K<sub>2</sub>AgSbTe<sub>3</sub> (space group P2<sub>1</sub>3) by DFT-HSE06 → calculated direct gap E<sub>g</sub>^dir 1.91 eV
KSrCaNF2 (space group P3m1) by DFT-HSE06 → calculated direct gap E<sub>g</sub>^dir 2.59 eV, calculated E<sub>g</sub>^SOC 2.53 eV
CuAlTe<sub>2</sub> (space group I-42d) by DFT-HSE06 → calculated direct gap E<sub>g</sub>^dir 2.27 eV, calculated E<sub>g</sub>^SOC 2.04 eV [lab value: band gap 2.06 eV (approximate)]
defect chalcopyrite ZnAl<sub>2</sub>Te<sub>4</sub> by DFT-HSE06 → calculated direct gap E<sub>g</sub>^dir 2.53 eV, calculated E<sub>g</sub>^SOC 2.24 eV, crystal density 4.80 g/cm3, ΔE vs. competing phases -10 meV per atom [lab value: density 4.95 g/cm³ (defect chalcopyrite, structure uncertain)]